Calculated properties

HSE06 gives the point defect N_Si in silicon (Si) (in its lowest form at each charge) a relaxation volume of the defect with charge 0 of -18.9 Å^3, a strain derivative of the formation energy in charge state 0 under tensile biaxial strain in the (001) plane of 145 meV/%, a strain derivative of the defect formation energy for uniaxial stress along [110] (tensile strain positive), charge state 0, minimum over defect orientations of 8 meV/% and a maximum ∂E_form/∂ε over orientations, uniaxial tension along [110] with lateral relaxation, charge state 0 of 128 meV/%. DD-r²SCAN predicts that the point defect Zn_Ge in argutite (germanium dioxide) (in its lowest form at each charge) (remark: not checked against measurements) has a relaxation volume of the defect with charge 0 of 8.4 Å^3. r²SCAN predicts that the point defect C_O in α-quartz silica [P3_221] (in its lowest form at each charge) (remark: not checked against measurements) has a defect relaxation volume in charge state -2 at EF = E_VBM of 5.2 Å^3, a relaxation volume for q = -2, EF at the CBM of -24.6 Å^3, a dE_f/dε_∥ ((001) biaxial strain, tension positive, charge state -2, EF = E_VBM) of -24 meV/%, a strain sensitivity of the defect formation energy under [100] uniaxial tensile stress, signed minimum over orientations (q = -2, Fermi level at VBM) of -37 meV/% and a formation energy change per unit tensile strain under [100] uniaxial stress, highest value over orientations, q = -2, EF at the valence band maximum of 18 meV/%. PBEsol gives the point defect Pd_Ni in nickel disilicide (NiSi2) [Fm-3m] (remark: not checked against measurements) a relaxation volume of 8.5 Å^3, a slope of the defect formation energy versus biaxial strain in the (001) plane (tensile positive) of -48 meV/% and a slope of defect formation energy vs. axial tensile strain, uniaxial stress in the [100] direction of -14 meV/%. r²SCAN gives the point defect Mg_Hf in ordered Hf0.5Zr0.5O2 [Pc] (an ordered alloy, in its lowest form at each charge) (remark: not checked against measurements) a defect relaxation volume in charge state -2 at EF = E_VBM of 2.3 Å^3, a relaxation volume for q = -2, EF at the CBM of -1.8 Å^3, a dE_f/dε_∥ ((001) biaxial strain, tension positive, charge state -2, EF = E_VBM) of -12 meV/% and a slope of defect formation energy vs. tensile strain, uniaxial stress along [100], charge -2, Fermi level at the valence band edge of 36 meV/%. r²SCAN gives the point defect O_As in gallium arsenide (GaAs) (in its lowest form at each charge) a defect relaxation volume in charge state +1 at EF = E_VBM of -13.3 Å^3, a relaxation volume for q = +1, EF at the CBM of 4.4 Å^3, a dE_f/dε_∥ ((001) biaxial strain, tension positive, charge state +1, EF = E_VBM) of 69 meV/%, a strain sensitivity of the defect formation energy under [110] uniaxial tensile stress, signed minimum over orientations (q = +1, Fermi level at VBM) of -2 meV/% and a formation energy change per unit tensile strain under [110] uniaxial stress, highest value over orientations, q = +1, EF at the valence band maximum of 69 meV/%. r²SCAN gives the (V_O + V_O) complex in monoclinic gallium oxide (in its lowest form at each charge) (remark: not checked against measurements) a relaxation volume of the defect with charge 0 of -5.3 Å^3, a strain derivative of the formation energy in charge state 0 under tensile biaxial strain in the (001) plane of 177 meV/% and a strain derivative of the defect formation energy under uniaxial tension along [100], charge state 0 of -77 meV/%. r²SCAN gives C on Al's site next to a vacancy of O in α-Al2O3 [R-3c] (in its lowest form at each charge) (remark: not checked against measurements) a defect relaxation volume in charge state +1 at EF = E_VBM of 1.3 Å^3, a relaxation volume for q = +1, EF at the CBM of 9.3 Å^3, a dE_f/dε_∥ ((001) biaxial strain, tension positive, charge state +1, EF = E_VBM) of 161 meV/%, a strain sensitivity of the defect formation energy under [100] uniaxial tensile stress, signed minimum over orientations (q = +1, Fermi level at VBM) of 38 meV/% and a formation energy change per unit tensile strain under [100] uniaxial stress, highest value over orientations, q = +1, EF at the valence band maximum of 69 meV/%. r²SCAN predicts that interstitial P in NiAl [Pm-3m] (another low site, P next to 4 Ni and 2 Al, 1.41 Å from the nearest ideal Ni site) (remark: rough, from a coarse k-mesh) has a relaxation volume of 23.0 Å^3. r²SCAN gives the (Al_C + As_C) complex in diamond (carbon) (in its lowest form at each charge) a defect relaxation volume in charge state +2 at EF = E_VBM of 17.9 Å^3, a relaxation volume for q = +2, EF at the CBM of 19.5 Å^3, a dE_f/dε_∥ ((001) biaxial strain, tension positive, charge state +2, EF = E_VBM) of -899 meV/%, a strain sensitivity of the defect formation energy under [110] uniaxial tensile stress, signed minimum over orientations (q = +2, Fermi level at VBM) of -590 meV/% and a formation energy change per unit tensile strain under [110] uniaxial stress, highest value over orientations, q = +2, EF at the valence band maximum of -297 meV/%. HSE06 predicts that the point defect Na_i in hafnium silicate (HfSiO4) [I4_1/amd] (in the lowest form on its migration path) (remark: not checked against measurements) has a defect relaxation volume in charge state +1 at EF = E_VBM of 8.1 Å^3 and a relaxation volume for q = +1, EF at the CBM of 12.1 Å^3. HSE06 gives the (V_N + H_i) complex in aluminum nitride (AlN) (in its lowest form at each charge) (remark: not checked against measurements) a defect relaxation volume in charge state -1 at EF = E_VBM of 2.7 Å^3, a relaxation volume for q = -1, EF at the CBM of -4.3 Å^3, a dE_f/dε_∥ ((001) biaxial strain, tension positive, charge state -1, EF = E_VBM) of -88 meV/%, a strain sensitivity of the defect formation energy under [100] uniaxial tensile stress, signed minimum over orientations (q = -1, Fermi level at VBM) of -51 meV/% and a formation energy change per unit tensile strain under [100] uniaxial stress, highest value over orientations, q = -1, EF at the valence band maximum of -8 meV/%. HSE06 gives the point defect N_i in m-zirconia (in its lowest form at each charge) (remark: not checked against measurements) a defect relaxation volume in charge state +1 at EF = E_VBM of 2.4 Å^3, a relaxation volume for q = +1, EF at the CBM of 1.8 Å^3, a dE_f/dε_∥ ((001) biaxial strain, tension positive, charge state +1, EF = E_VBM) of -74 meV/% and a slope of defect formation energy vs. tensile strain, uniaxial stress along [100], charge +1, Fermi level at the valence band edge of 13 meV/%. HSE06 gives the (F_O + V_Hf) complex in monoclinic hafnium oxide (in its lowest form at each charge) (remark: not checked against measurements) a defect relaxation volume in charge state -3 at EF = E_VBM of 7.5 Å^3, a relaxation volume for q = -3, EF at the CBM of 7.4 Å^3, a dE_f/dε_∥ ((001) biaxial strain, tension positive, charge state -3, EF = E_VBM) of -192 meV/% and a slope of defect formation energy vs. tensile strain, uniaxial stress along [100], charge -3, Fermi level at the valence band edge of -158 meV/%. HSE06 gives the point defect Ru_Ge in germanium (Ge) (in its lowest form at each charge) a defect relaxation volume in charge state -1 at EF = E_VBM of -3.0 Å^3, a relaxation volume for q = -1, EF at the CBM of -11.2 Å^3, a minimum dE_f/dε over defect orientations for biaxial tensile strain in the (001) plane, q = -1, EF at the VBM of -16 meV/%, a (dE_f/dε_∥)_max over orientations, (001) biaxial strain, tension positive, q = -1, EF = E_VBM of 35 meV/%, a strain sensitivity of the defect formation energy under [110] uniaxial tensile stress, signed minimum over orientations (q = -1, Fermi level at VBM) of -47 meV/% and a formation energy change per unit tensile strain under [110] uniaxial stress, highest value over orientations, q = -1, EF at the valence band maximum of 31 meV/%. PBEsol gives Sb on Al's site in L12 Al3Sc [Pm-3m] (remark: not checked against measurements) a relaxation volume of 7.7 Å^3, a lower bound over defect orientations of the formation energy change per unit tensile biaxial strain in the (001) plane of -70 meV/%, a largest (most positive or least negative) strain derivative of the formation energy among defect orientations, (001) biaxial tension of -67 meV/%, a strain derivative of the defect formation energy for uniaxial stress along [100] (tensile strain positive), minimum over defect orientations of -30 meV/% and a highest slope of formation energy vs. tensile strain among defect orientations, uniaxial stress along [100] of -28 meV/%. r²SCAN predicts that the point defect V_Si in pentamolybdenum trisilicide (Mo5Si3) [I4/mcm] (site of multiplicity 4 and symmetry 422) has an Ω_rel (supercell size: 128 sites) of -5.3 Å^3. r²SCAN gives a vacancy of Ta in Ta [Im-3m] (in the lowest form on its migration path) (remark: the same calculation in PBEsol missed its lab check) a relaxation volume of -8.1 Å^3. HSE06 predicts that the (F_O + V_Mg) complex in magnesium oxide (MgO) (in its lowest form at each charge) (remark: not checked against measurements) has a defect relaxation volume in charge state -1 at EF = E_VBM of 2.7 Å^3, a relaxation volume for q = -1, EF at the CBM of -7.6 Å^3, a minimum dE_f/dε over defect orientations for biaxial tensile strain in the (001) plane, q = -1, EF at the VBM of -63 meV/%, a (dE_f/dε_∥)_max over orientations, (001) biaxial strain, tension positive, q = -1, EF = E_VBM of -26 meV/%, a strain sensitivity of the defect formation energy under [110] uniaxial tensile stress, signed minimum over orientations (q = -1, Fermi level at VBM) of -30 meV/% and a formation energy change per unit tensile strain under [110] uniaxial stress, highest value over orientations, q = -1, EF at the valence band maximum of -12 meV/%. r²SCAN predicts that the point defect B_i in copper (Cu) [Fm-3m] has an Ω_rel (supercell size: 216 sites) of 10.3 Å^3, a shortest defect–Cu distance of 1.94 Å and a Bader charge of the B defect atom of -0.25 e. r²SCAN gives the point defect Co_Ga in gallium nitride (GaN) (in its lowest form at each charge) (remark: not checked against measurements) a defect relaxation volume in charge state +1 at EF = E_VBM of 0.0 Å^3, a relaxation volume for q = +1, EF at the CBM of 5.7 Å^3, a dE_f/dε_∥ ((001) biaxial strain, tension positive, charge state +1, EF = E_VBM) of -29 meV/% and a slope of defect formation energy vs. tensile strain, uniaxial stress along [100], charge +1, Fermi level at the valence band edge of -10 meV/%. r²SCAN predicts that the point defect Ge_Ti in rock-salt titanium carbide (remark: not checked against measurements) has a relaxation volume of 0.4 Å^3, a slope of the defect formation energy versus biaxial strain in the (001) plane (tensile positive) of -11 meV/% and a slope of defect formation energy vs. axial tensile strain, uniaxial stress in the [100] direction of -4 meV/%. PBEsol predicts that the point defect Sc_Co in fcc cobalt (remark: the same calculation in RPBE missed its lab check) has a relaxation volume of 6.9 Å^3, a slope of the defect formation energy versus biaxial strain in the (111) plane (tensile positive) of -150 meV/% and a slope of defect formation energy vs. axial tensile strain, uniaxial stress in the [100] direction of -28 meV/%. r²SCAN gives the point defect Cl_P in gallium phosphide (GaP) (in its lowest form at each charge) (remark: not checked against measurements) a defect relaxation volume in charge state +2 at EF = E_VBM of 13.0 Å^3, a relaxation volume for q = +2, EF at the CBM of 6.9 Å^3, a dE_f/dε_∥ ((001) biaxial strain, tension positive, charge state +2, EF = E_VBM) of -82 meV/% and a slope of defect formation energy vs. tensile strain, uniaxial stress along [110], charge +2, Fermi level at the valence band edge of -40 meV/%. PBEsol predicts that the point defect Cl_i in 4H-silicon carbide (in the lowest form on its migration path) (remark: a rival form or path lies close; not checked against measurements) has a defect relaxation volume in charge state -1 at EF = E_VBM of 18.5 Å^3 and a relaxation volume for q = -1, EF at the CBM of 18.4 Å^3. RPBE predicts that Zn on Ir's site next to a vacancy of Ir in fcc Ir [Fm-3m] (in the lowest form on its migration path) (remark: the same calculation in PBEsol missed its lab check) has a relaxation volume of -5.2 Å^3. DD-r²SCAN predicts that the (Al_Ga + N_O) complex in IGZO (InGaZnO4) [P2/m] (with its cations ordered, in its lowest form at each charge) (remark: the pair may not be bound; not checked against measurements) has a defect relaxation volume in charge state -1 at EF = E_VBM of -1.7 Å^3, a relaxation volume for q = -1, EF at the CBM of -5.4 Å^3, a dE_f/dε_∥ ((001) biaxial strain, tension positive, charge state -1, EF = E_VBM) of -18 meV/% and a slope of defect formation energy vs. tensile strain, uniaxial stress along [100], charge -1, Fermi level at the valence band edge of 7 meV/%. RPBE predicts that the point defect Ir_Co in CaF2-type cobalt disilicide (remark: not checked against measurements) has a relaxation volume of 8.0 Å^3, a slope of the defect formation energy versus biaxial strain in the (001) plane (tensile positive) of -64 meV/% and a slope of defect formation energy vs. axial tensile strain, uniaxial stress in the [100] direction of -20 meV/%. DD-r²SCAN gives S on O's site in bixbyite In2O3 [Ia-3] (in its lowest form at each charge) (remark: not checked against measurements) a defect relaxation volume in charge state +2 at EF = E_VBM of 14.8 Å^3, a relaxation volume for q = +2, EF at the CBM of 26.2 Å^3, a minimum dE_f/dε over defect orientations for biaxial tensile strain in the (001) plane, q = +2, EF at the VBM of -255 meV/%, a (dE_f/dε_∥)_max over orientations, (001) biaxial strain, tension positive, q = +2, EF = E_VBM of -20 meV/%, a strain sensitivity of the defect formation energy under [110] uniaxial tensile stress, signed minimum over orientations (q = +2, Fermi level at VBM) of -112 meV/% and a formation energy change per unit tensile strain under [110] uniaxial stress, highest value over orientations, q = +2, EF at the valence band maximum of 24 meV/%. r²SCAN predicts that the (V_Be + V_O) complex in wurtzite beryllium oxide [P6_3mc] (in its lowest form at each charge) (remark: not checked against measurements) has a defect relaxation volume in charge state -1 at EF = E_VBM of 2.6 Å^3, a relaxation volume for q = -1, EF at the CBM of -5.3 Å^3, a dE_f/dε_∥ ((001) biaxial strain, tension positive, charge state -1, EF = E_VBM) of -122 meV/%, a strain sensitivity of the defect formation energy under [100] uniaxial tensile stress, signed minimum over orientations (q = -1, Fermi level at VBM) of -47 meV/% and a formation energy change per unit tensile strain under [100] uniaxial stress, highest value over orientations, q = -1, EF at the valence band maximum of -45 meV/%. r²SCAN predicts that B migration by the interstitial mechanism in WSi2 [I4/mmm] (at the highest saddle for diffusion along [001], B next to 4 Si and 2 W) (remark: rough, from a coarse k-mesh) has a relaxation volume of 12.1 Å^3. HSE06 predicts that the point defect V_Si in zirconium silicate (ZrSiO4) [I4_1/amd] (in its lowest form at each charge) (remark: a doubtful state; not checked against measurements) has a defect relaxation volume in charge state -1 at EF = E_VBM of 4.9 Å^3 and a relaxation volume for q = -1, EF at the CBM of 0.5 Å^3.